Computed values

Calculations on monoclinic PbGe2O5 [P21/c, monoclinic] with DFT-HSE06 yield a theoretical minimum vertical gap between the valence and conduction bands of 4.53 eV, a theoretical E_g (with SOC) of 4.14 eV, a density of 5.02 g cm⁻³ and a signed distance to the hull of all other phases (positive above) of 30 meV per atom.
With DFT-HSE06, we obtain for trigonal sulfur(VI) fluoride [P-3m1, trigonal] a theoretical minimum vertical gap between the valence and conduction bands of 9.19 eV.